First-principles data

At the DFT-r2SCAN level, SrPdGa (#187) shows a Pd 4d PDOS per atom integrated over occupied states of 9.4, a centroid of the occupied Pd 4d PDOS (EF = 0) of -3.15 eV, a Ga 4s PDOS per atom integrated over occupied states of 1.5, a centroid of the occupied Ga 4s PDOS (EF = 0) of -6.30 eV, a Ga 4p PDOS per atom integrated over occupied states of 2.4 and a centroid of the occupied Ga 4p PDOS (EF = 0) of -2.10 eV.
At the DFT-r2SCAN level, HfTiW (Imma) shows a volume-normalized absorption cross section of a small nanosphere in water (400–700 nm) of 9.9 μm²/μm³ and a volume-normalized absorption cross section of a small nanosphere in water (700–1350 nm) of 4.8 μm²/μm³.
According to DFT-r2SCAN, Li2NpF8 (#139) has an effective density of states at the valence band edge at room temperature of 8.5e+20 cm⁻³, an energy separation to the next valence band of the same spin of 1.18 eV and a separation of the valence-band edges of the two spin channels of 1.19 eV.
At the DFT-HSE06 level, C14H20CoN8O8 (P-1) shows a calculated bandgap energy of 2.54 eV.
According to DFT-r2SCAN, Ta4Ru5In (#123) has a reflectance at 450 nm of 53 %, a reflectance at 550 nm of 52 %, a reflectance at 633 nm of 48 % and a reflectance at 650 nm of 48 %.
At the DFT-r2SCAN level, Ta2Mn3Ru (#194) shows a shear modulus μ of 111 GPa, a Young's modulus of 276 GPa, a Poisson's coefficient ν of 0.24, a calculated density of 12.2 g/cm3, an inverse volume compressibility of 176 GPa and a universal anisotropy factor AU of 0.04.
At the DFT-r2SCAN level, Ni9Al2Sb (P4/mmm) shows a plasma frequency of 1.97 eV, a r.m.s. Fermi speed of 1.92 ×10⁵ m/s, a ρ0λ product of 29.0 ×10⁻¹⁶ Ω m², a lowest plasma frequency ωp of 1.26 eV, a largest principal plasma frequency of 2.24 eV and a resistivity × MFP along the best axis of 21.8 ×10⁻¹⁶ Ω m².
According to DFT-r2SCAN, W4Fe2C (Fd-3m) has a W 5d PDOS per atom integrated over occupied states of 5.0, a centroid of the occupied W 5d PDOS (EF = 0) of -3.38 eV, a Fe 3d PDOS per atom integrated over occupied states of 6.7, a centroid of the occupied Fe 3d PDOS (EF = 0) of -2.92 eV, a C 2p PDOS per atom integrated over occupied states of 3.3 and a centroid of the occupied C 2p PDOS (EF = 0) of -5.72 eV.